First-principles data

crystal, symmetry, method, remark, result
Ca₂Sn₃O₈, "C2/m, No. 12", r²SCAN, -, "band-gap shift per unit pressure 46.8 meV/GPa; theoretical band-gap deformation potential dE_g/d ln V -5.58 eV; theoretical direct band gap deformation potential ∂Eg,dir/∂ln V -6.04 eV; bulk modulus of elasticity 119 GPa"
C18H32N4O4, P-1, r2SCAN+rVV10, -, "band-gap shift per unit pressure -40.4 meV/GPa; theoretical band-gap deformation potential dE_g/d ln V 0.42 eV; theoretical direct band gap deformation potential ∂Eg,dir/∂ln V 0.36 eV; bulk modulus of elasticity 10.4 GPa"
KAl5S8, C2/m, r²SCAN, -, "band-gap shift per unit pressure 9.1 meV/GPa; theoretical band-gap deformation potential dE_g/d ln V -0.58 eV; theoretical direct band gap deformation potential ∂Eg,dir/∂ln V 0.19 eV; bulk modulus of elasticity 63.8 GPa"
PrSbO₄, "P2₁/c, No. 14", r²SCAN, 4f levels left out, "band-gap shift per unit pressure 40.3 meV/GPa; theoretical band-gap deformation potential dE_g/d ln V -3.04 eV; theoretical direct band gap deformation potential ∂Eg,dir/∂ln V -2.84 eV; bulk modulus of elasticity 75.4 GPa"
Na2Zn(SO4)2·4H2O, P21/c, r²SCAN, -, "band-gap shift per unit pressure 106 meV/GPa; theoretical band-gap deformation potential dE_g/d ln V -4.17 eV; theoretical direct band gap deformation potential ∂Eg,dir/∂ln V -4.67 eV; bulk modulus of elasticity 39.2 GPa"
double perovskite Ba₂YRuO₆, -, r²SCAN, -, "band-gap shift per unit pressure -9.1 meV/GPa; theoretical band-gap deformation potential dE_g/d ln V 1.36 eV; theoretical direct band gap deformation potential ∂Eg,dir/∂ln V 1.15 eV; logarithmic derivative of the magnetic moment with respect to volume 0.15; bulk modulus of elasticity 149 GPa"
CaCo₂F₆, "P-31m, No. 162", r2SCAN+U, -, "band-gap shift per unit pressure -11.2 meV/GPa; theoretical band-gap deformation potential dE_g/d ln V 0.90 eV; theoretical direct band gap deformation potential ∂Eg,dir/∂ln V 0.90 eV; logarithmic derivative of the magnetic moment with respect to volume 0.00; bulk modulus of elasticity 80.6 GPa"
Zn₂InF₈, "P-1, No. 2", r2SCAN+rVV10, -, "band-gap shift per unit pressure -26.0 meV/GPa; theoretical band-gap deformation potential dE_g/d ln V 0.93 eV; theoretical direct band gap deformation potential ∂Eg,dir/∂ln V 0.74 eV; logarithmic derivative of the magnetic moment with respect to volume 0.06; bulk modulus of elasticity 35.9 GPa"
Ag2CdGeTe4, I-4, r2SCAN+rVV10, -, "band-gap shift per unit pressure 44.5 meV/GPa; theoretical band-gap deformation potential dE_g/d ln V -2.05 eV; theoretical direct band gap deformation potential ∂Eg,dir/∂ln V -2.05 eV; bulk modulus of elasticity 46.0 GPa"
Rb2PbBr4, Pbam, r2SCAN+rVV10, -, "band-gap shift per unit pressure -63.7 meV/GPa; theoretical band-gap deformation potential dE_g/d ln V 1.06 eV; theoretical direct band gap deformation potential ∂Eg,dir/∂ln V 0.28 eV; bulk modulus of elasticity 16.7 GPa"
pyrochlore Eu₂Hf₂O₇, -, r²SCAN, -, "band-gap shift per unit pressure 10.5 meV/GPa; theoretical band-gap deformation potential dE_g/d ln V -1.79 eV; theoretical direct band gap deformation potential ∂Eg,dir/∂ln V -1.79 eV; logarithmic derivative of the magnetic moment with respect to volume 0.21; bulk modulus of elasticity 170 GPa"
NiSb₂F₁₂, "P-1, No. 2", r2SCAN+U+rVV10, -, "band-gap shift per unit pressure -29.1 meV/GPa; theoretical band-gap deformation potential dE_g/d ln V 0.85 eV; theoretical direct band gap deformation potential ∂Eg,dir/∂ln V 0.98 eV; logarithmic derivative of the magnetic moment with respect to volume -0.02; bulk modulus of elasticity 29.2 GPa"
Ba₂Sr₂Bi₂Se, "I4/mmm, No. 139", r2SCAN+rVV10, -, band-gap shift per unit pressure -42.0 meV/GPa; theoretical band-gap deformation potential dE_g/d ln V 1.32 eV; bulk modulus of elasticity 31.3 GPa
Cu2Zn3(AsO4)4, P1, r²SCAN, -, "band-gap shift per unit pressure 9.0 meV/GPa; theoretical band-gap deformation potential dE_g/d ln V -0.39 eV; theoretical direct band gap deformation potential ∂Eg,dir/∂ln V -0.32 eV; bulk modulus of elasticity 43.7 GPa"
Na₃NbO₄, "C2/m, No. 12", r²SCAN, -, "band-gap shift per unit pressure 24.0 meV/GPa; theoretical band-gap deformation potential dE_g/d ln V -1.79 eV; theoretical direct band gap deformation potential ∂Eg,dir/∂ln V -1.81 eV; bulk modulus of elasticity 74.8 GPa"
CsAgTeS₃, "P2₁/c, No. 14", r2SCAN+rVV10, -, "band-gap shift per unit pressure -48.5 meV/GPa; theoretical band-gap deformation potential dE_g/d ln V 0.98 eV; theoretical direct band gap deformation potential ∂Eg,dir/∂ln V 0.98 eV; bulk modulus of elasticity 20.2 GPa"
BaSr₂Sb₂, "P-3m1, No. 164", r2SCAN+rVV10, -, "band-gap shift per unit pressure -136 meV/GPa; theoretical band-gap deformation potential dE_g/d ln V 3.17 eV; theoretical direct band gap deformation potential ∂Eg,dir/∂ln V -1.16 eV; bulk modulus of elasticity 23.3 GPa"
ordered Mg₀.₅Cd₀.₅S, "P1, No. 1", r²SCAN, -, "band-gap shift per unit pressure 54.4 meV/GPa; theoretical band-gap deformation potential dE_g/d ln V -3.11 eV; theoretical direct band gap deformation potential ∂Eg,dir/∂ln V -3.11 eV; bulk modulus of elasticity 57.1 GPa"
Bi₂Sn₃Se₆, "R-3m, No. 166", r2SCAN+rVV10, -, "band-gap shift per unit pressure -72.6 meV/GPa; theoretical band-gap deformation potential dE_g/d ln V 2.90 eV; theoretical direct band gap deformation potential ∂Eg,dir/∂ln V 3.48 eV; bulk modulus of elasticity 40.0 GPa"
InTaF₆, "Fm-3m, No. 225", r²SCAN, -, "band-gap shift per unit pressure -588 meV/GPa; theoretical band-gap deformation potential dE_g/d ln V 8.25 eV; theoretical direct band gap deformation potential ∂Eg,dir/∂ln V 8.25 eV; bulk modulus of elasticity 14.0 GPa"
Co₃(AsO₄)₂, "P2₁/c, No. 14", r2SCAN+U, -, "band-gap shift per unit pressure 3.8 meV/GPa; theoretical band-gap deformation potential dE_g/d ln V -0.46 eV; theoretical direct band gap deformation potential ∂Eg,dir/∂ln V -0.31 eV; logarithmic derivative of the magnetic moment with respect to volume 0.04; bulk modulus of elasticity 123 GPa"
CsEu₂I₅, "P2₁/c, No. 14", r2SCAN+rVV10, -, "band-gap shift per unit pressure -111 meV/GPa; theoretical band-gap deformation potential dE_g/d ln V 2.30 eV; theoretical direct band gap deformation potential ∂Eg,dir/∂ln V 2.32 eV; logarithmic derivative of the magnetic moment with respect to volume 0.00; bulk modulus of elasticity 20.7 GPa"
BaC₂S₂O₆F₆, "C2/c, No. 15", r2SCAN+rVV10, -, "band-gap shift per unit pressure 111 meV/GPa; theoretical band-gap deformation potential dE_g/d ln V -1.67 eV; theoretical direct band gap deformation potential ∂Eg,dir/∂ln V -1.67 eV; bulk modulus of elasticity 15.1 GPa"
Ag2SnTe2, Pm, r2SCAN+rVV10, -, "band-gap shift per unit pressure -55.8 meV/GPa; theoretical band-gap deformation potential dE_g/d ln V 1.68 eV; theoretical direct band gap deformation potential ∂Eg,dir/∂ln V 1.38 eV; bulk modulus of elasticity 30.1 GPa"